DFT results

According to PET-OMAD-S+D3(BJ) (machine-learned potential), Sc2InAl2N5 (Cm, #8) has a ΔHf of -1.4 eV/atom.
According to PBEsol, TiCoBi (F-43m, #216) has a ΔHf of -0.4 eV/atom.
At the PET-MAD-S 1.6 (machine-learned potential) level, Ca3Ag3AsP2 (P-6, #174) shows a ΔHf of -0.9 eV/atom.
According to PBE, K3SO2 (P3, #143) has a ΔHf of -1.0 eV/atom.